First-principles data

| Crystal | Space group | Functional | E_form [eV atom⁻¹] |
|---|---|---|---|
| Zr6Hf2KAs4Te8 | P-3m1, no. 164 | r2SCAN meta-GGA | -1.2 |